According to a collision-limit estimate on r²SCAN-D4//PBE0-D3(BJ), the gas-phase reaction RuF → Ru + F (remark: not checked against measurements; spin-orbit coupling is treated only roughly) has a log10 of the upper limit to the high-pressure-limit rate constant (s⁻¹) at 200 °C of -29.9, a log10 of the upper limit to the high-pressure-limit rate constant (s⁻¹) at 300 °C of -22.0 and a log10 of the upper limit to the high-pressure-limit rate constant (s⁻¹) at 400 °C of -16.4.

At the a collision-limit estimate on ωB97M(2)//PBE0-D3(BJ) level, the gas-phase reaction [Al(NH2)3]2 → 2 Al(NH2)3 (remark: not checked against measurements; a structure keeps a stray imaginary mode) shows a log10 of the upper limit to the high-pressure-limit rate constant (s⁻¹) at 200 °C of -4.5, a log10 of the upper limit to the high-pressure-limit rate constant (s⁻¹) at 300 °C of -0.4 and a log10 of the upper limit to the high-pressure-limit rate constant (s⁻¹) at 400 °C of 2.4.

At the RPBE//rev-vdW-DF2 level, zirconium dibromide (space group R-3) (remark: not checked against measurements; has imaginary modes; open d shells are described poorly without a U) shows an enthalpy of formation at 298 K from solid Zr and Br2 gas at 1 bar (harmonic approximation) of -1.184 eV per atom.

At the r²SCAN+rVV10//rev-vdW-DF2 level, AlH3(N(CH3)3) adsorbed on Al/Sc-terminated Al3Sc(111) precovered with 6.9 Cl per nm² (1.16 nm² cell) (remark: the same calculation in rev-vdW-DF2 missed its lab check on clean surfaces; an adsorbed state may be short-lived; it may split as it lands) shows an energy of adsorption (negative = exothermic) of -1.42 eV and a ΔE_ads relative to the clean surface (positive = weaker adsorption) of 0.21 eV.

According to r²SCAN+rVV10, the band of the Si-O stretch of OH bonded to Si (mixed with the motion of the slab's own bonds; the lower in wavenumber of 2 such; 2 modes per cell) at the reacting site before the step O-H* + O-HfCl3* → (O)2HfCl2* + HCl (earlier: HfCl4 binds at O-H and loses Cl as HCl) on a-SiO2 terminated by OH at an areal density of 4.1 nm⁻² (simulation cell of 1.5 nm²) (remark: not checked against measurements; one small patch, and a learned potential made the glass) has an IR intensity per cell with the field normal to the surface of 58 km/mol.

According to rev-vdW-DF2, the reaction NH3* → NH2* + H* on Ru(0001) precovered with 2.9 tmm per nm² (1.02 nm² cell, tmm: trimethylenemethane) (remark: this method missed its lab check on clean surfaces' barriers) has an activation energy from the adsorbed reactant of 1.04 eV, a reverse barrier referenced to the products adsorbed separately of 1.43 eV, an ETS relative to the gas-phase reactant of 0.76 eV and a ΔΔE_TS (covered − clean, each vs. gas phase) of 0.73 eV.

At the PBEsol level, diffusion of the Si vacancy along the metastable form of the coincidence interface of Si-terminated NiSi2(111) with N-terminated TiN(111) (coincidence-site match of 7:12 surface cells, θ = 10.9°, TiN strain -2.8%, -2.8%) (remark: the same calculation in r2SCAN missed its lab check; an idealized interface; the clean interface may be only metastable) shows a defect segregation energy, E_seg, from the NiSi2 bulk to the boundary (negative for attraction) of -0.11 eV.

According to r²SCAN + one-dimensional multiphonon theory with HSE06 coupling, Ru on Hf's site in monoclinic HfO2 (space group P21/c) (net spin 2 μB at charge +2 and 3 μB at charge +1) (remark: a lower electronic state was found; the host also self-traps holes; from an extrapolated curve; such values missed their lab check badly, and real capture can be far faster) has a hole capture cross-section σp at 300 K via direct multiphonon emission, defect charge q = +1 before capture of 1.5e-22 cm².

At the rev-vdW-DF2 level, khatyrkite (copper dialuminide) shows an E_f of -0.17 eV per atom. In experiments on it, the formation enthalpy is -40.2 kJ/mol, or -0.139 eV/atom (θ).

At the rev-vdW-DF2 level, Rh(111) with adsorbed CF3C(O)O (remark: this method missed its lab check) shows a ΔEf [H2O(g)/CH4(g)/HF(g)/H2(g) reference] of 3.74 eV.

At the B2GP-PLYP-D3(BJ)//ωB97X-D3(BJ) level, the gas-phase dissociative electron attachment e⁻ + Hthd → (CH3)2CC(OH)CHC(O)C(CH3)3⁻ + CH3 (parent molecule: 2,2,6,6-tetramethyl-3,5-heptanedione (enol)) (remark: not checked against measurements) shows a thermodynamic threshold (T = 0 K) of 1.19 eV.

At the RPBE//rev-vdW-DF2 level, CH3C(N)CO adsorbed on Cu(111) (remark: the same calculation in rev-vdW-DF2 missed its lab check) shows a ΔEf [CH4(g)/NH3(g)/H2O(g)/H2(g) reference] of 6.46 eV.